{"compound": "LaMnGe", "space_group": "P4/nmm, tetragonal", "method": "DFT-r2SCAN", "remark": "doubtful: it relaxed to a cell whose proportions differ from the given one's by over 8%; without LO-TO splitting", "highest zone-center phonon [cm-1]": 199}
{"compound": "BaCa2P2", "space_group": "P-3m1, trigonal", "method": "r2SCANh", "volume [Å³/atom]": 30.9}